ordered Sn0.5Ge2.5N4 (I-4) / GGA-PBE / mean electron mass: 0.16 electron masses
ordered ZnS0.6Se0.2Te0.2 (C222_1) / GGA-PBEsol / density: 4.893 g/cm³ / mean distance to the nearest neighbour: 2.379 Å / lattice constant a: 5.560 Å / lattice constant b: 27.63 Å / lattice constant c: 5.564 Å
BaAl2HfO6 (P4/mmm), at 10 GPa / PET-MAD-S 1.6 (machine-learned potential) / volume: 9.9 Å³ per atom
Al2Pb (P-3m1) / GGA-PBEsol / density of states within about 0.2 eV of the Fermi level: 0.475 states/eV per atom / mean Fermi velocity: 12.08 10⁵ m/s
RuAl2 (I4/mmm) / GGA-PBE (remark: without LO-TO splitting) / top optical phonon: 445 cm⁻¹
Sc2InN3 (I4/mmm) / PET-OMat-S (machine-learned potential) / lowest optical phonon at the zone centre (negative if imaginary): 130.8 cm⁻¹
SnSSe (P-3m1), -1.6% biaxial strain in the (0001) plane / PBE+D3(BJ) (remark: without LO-TO splitting) / top optical phonon: 332 cm⁻¹
ordered InAs0.75Sb0.25 (Pmm2) / r2SCANh (remark: doubtful: the step to a band edge, which was taken from another method's bands, may not hold here) / calculated band gap: 0.00 eV
ordered Si0.5Ge0.5 (R-3m), -1% uniaxial strain along [11-20] / HSE03 / calculated band gap: 0.76 eV [experiment: Si0.5Ge0.5 (alloy, amorphous): optical gap = 1.45 eV (film, hydrogenated a-Si,Ge:H, about 50 at.% Ge, glow discharge, Tauc plot)]
Ba3Ti2PbO9 (Amm2), at 8 GPa / GGA-PBE / mean electron mass: 0.49 electron masses
ordered Hf0.2Zr0.8O2 (R-3m) / GGA-PBEsol / calculated smallest direct gap: 3.711 eV
HfTaNb2N4 (C2/m), +2% uniaxial strain along [100] / r2SCAN meta-GGA / density of states within about 0.2 eV of the Fermi level: 0.301 states/eV per atom
ordered Cd0.2Mg0.8O (I-4m2) / PET-OMat-S (machine-learned potential) / volume: 13.1 Å³ per atom
Ti4NiP (P4/mcc), -0.75% biaxial strain in the (100) plane / GGA-PBEsol / volume: 14.2 Å³ per atom
hcp Al (P63/mmc) / GGA-PBE (remark: without LO-TO splitting) / top optical phonon: 302 cm⁻¹
Pd2TeSe (P-6m2) / GGA-PBEsol / volume: 23.3 Å³ per atom
Cu5FBr4 (I4/mmm), at 3 GPa / r2SCAN meta-GGA / density of states within about 0.2 eV of the Fermi level: 0.037 states/eV per atom
GaBP2 (R3m) / DFT-LDA / volume: 15.4 Å³ per atom
Ga3Se2S, two-dimensional crystal / DFT-LDA / mean electron mass: 0.17 electron masses
AlB3N4 (P-4m2) / SCAN / mean electron mass: 0.46 electron masses
Cd8S7Se (P3m1), +4.5% uniaxial strain along [1-100] / PBEsol+D3(BJ) / energy relative to the unstrained cell: 7.323 meV/atom / uniaxial stress, positive in tension: 2.206 GPa
Zr2MoRu3Si3 (Amm2) / GGA-PBEsol / volume: 14.9 Å³ per atom
B3P2N (Cmc2_1) / GFN1-xTB (tight binding) (remark: doubtful) / mean electron mass: 1.02 electron masses
MgMnSb2 (P4/nmm) / PET-OMat-S (machine-learned potential) / energy of formation: 0.00 eV per atom
PbBi2TiO6 (R3), +2% biaxial strain in the (0001) plane / LDA+U / hole mass (harmonic mean over directions): 0.763 m_e / energy relative to the unstrained cell: 7.709 meV/atom / mean in-plane stress, positive in tension: 4.434 GPa
AuSb2 (gold diantimonide) (Fm-3m) / revPBE+D3(BJ) (remark: doubtful) / density of states within about 0.2 eV of the Fermi level: 0.329 states/eV per atom / mean Fermi velocity: 11.08 10⁵ m/s
Rb2PdC2 (P-3m1), on the lattice of K2PdC2 / GGA-PBEsol / hole mass (harmonic mean over directions): 0.557 m_e
Fe2PtNi5 (Pmmm), -1.2% biaxial strain in the (100) plane / EAM (force field) / volume: 11.2 Å³ per atom
WSSe, sheet, +2% biaxial strain in its plane / GGA-PBEsol / calculated smallest direct gap: 1.569 eV
SnF2Br2 (Cmmm), on the lattice of TiF2Br2 / PBE+D3(BJ) / mean distance to the nearest neighbour: 2.163 Å / mean distance from the Sn site to its 4 nearest neighbours: 1.952 Å
Co13Ga6Al7 (R-3) / GGA-PBE / lattice constant a: 14.85 Å / lattice constant c: 4.986 Å
CaIn2Sn (P4/mmm) / PET-OMAD-S (machine-learned potential) / energy of formation: -0.42 eV per atom